DFT results

The (010) surface plane of VPd5 intermetallic (No. 65) (22.8 Å slab) was studied in MS-PBEl, where its work function equals 4.60 eV. The (110) surface plane of osmium ruthenium phosphide (OsRuP4) (No. 10) (7.5 Å slab) was studied in BLYP, where its work function equals 4.66 eV. The (100) surface plane of TaAu5 intermetallic (No. 12) (6.0 Å slab) was studied in HISS, where its work function equals 4.35 eV. Within BEEF-vdW, a (110) film of ScZr4N5 (about 10 Å thick ({210} on the underlying cubic axes), with P for the outermost N) is found to have a work function of 4.59 eV. The (100) surface plane of titanium zinc silicide (Ti2Zn5Si) (No. 55) (10.9 Å slab) was studied in r2SCAN meta-GGA, where its work function equals 3.51 eV. Within r2SCAN meta-GGA, a film, in (001) orientation, of hafnium vanadium carbide (Hf4VC5) (approx. thickness: 11 Å, orientation: {100} (parent cubic basis), substitution: Si for outermost C) is found to have a work function of 4.32 eV. The (110) surface plane of vanadium molybdenum silicide (V2MoSi) (No. 40) (5.8 Å slab) was studied in r2SCAN+D3(BJ), where its work function equals 4.07 eV. The (110) surface plane of ScTiAg4 intermetallic (No. 123) (9.7 Å slab) was studied in r2SCAN meta-GGA, where its work function equals 4.12 eV. Within HSE06 hybrid DFT, the (010) surface plane of cobalt chromium phosphide (CoCrP2) (No. 11) (6.1 Å slab) (remark: doubtful) is found to have a work function of 4.91 eV. The (10-10) surface plane of Mg3Y3Zn2Al intermetallic (No. 189) (19.7 Å slab) was studied in r2SCAN meta-GGA, where its work function equals 3.19 eV. Within rev-vdW-DF2, the (11-20) surface plane of TaMoSi2C4 (No. 156) (7.8 Å slab) is found to have a work function of 4.74 eV. Within v2-sregTM, the (010) surface plane of zirconium niobium carbide (ZrNb2C3) (No. 71) (4.5 Å slab) is found to have a work function of 3.16 eV.